Computed values

1. MgZnO2 in Pmc21, Bi on Mg's site, an ordered alloy: r²SCAN (remark: this charge state isn't settled) Q<sub>Bader</sub>(Bi), q = +2 2.04 e